Computed values

DFT-HSE06 predicts that barium hafnium lead oxide (BaHfPb$_{2}$O$_{6}$) [P4mm] (remark: doubtful: two programs disagree under PBEsol) has a Hf-site bond distance averaged over the first neighbor shell of 1.999 angstrom. DFT-r2SCAN gives hafnium nitride (Hf$_{4}$N$_{3}$) [C2/m] a Hf-site bond distance averaged over the first neighbor shell of 2.251 angstrom. DFT-r2SCAN predicts that HfGeO$_{4}$ (hafnium germanate) [Cm] has a Hf-site bond distance averaged over the first neighbor shell of 2.048 angstrom. DFT-r2SCAN gives lead zirconium hafnium oxide (Pb$_{3}$ZrHf$_{2}$O$_{9}$) [Cm] a Hf-site bond distance averaged over the first neighbor shell of 2.078 angstrom. DFT-HSE06 gives La3Al15Hf5O37 [Cc] a Hf-site bond distance averaged over the first neighbor shell of 2.087 angstrom. DFT-r2SCAN gives hafnium tungsten oxide (HfWO$_{5}$) [Cm] a Hf-site bond distance averaged over the first neighbor shell of 1.962 angstrom.